| Compound | Space group | Case | Functional | Remark | Average DOS within approximately ±0.4 eV of the Fermi level [states/eV per atom] |
|---|---|---|---|---|---|
| VNi2Ga | P63/mmc | neutral N interstitial, 32-atom cell | LDA | - | 0.745 |
| LuPtAs | #194 | Ni_{Pt}, 1 in 12 | HSE06 | - | 0.183 |
| Ag₇Sn | #225 | - | PBEsol | doubtful | 0.293 |
| Bi2Te3-type indium(III) telluride | - | Ta_{In}, 1 in 14 | HISS | - | 0.144 |
| MoAlO₄ | #65 | - | HSE06 | - | 0.057 |
| Fe₂Hf₃Si₄ | #12 | neutral V_{Fe}, 36-atom cell | r2SCAN | - | 0.469 |
| GeSi₁₂C | #160 | Ga_{Ge}, 1 in 4 | HSE06 | - | 0.063 |
| α-molybdenum diboride | #191 | - | optB88-vdW | - | 0.516 |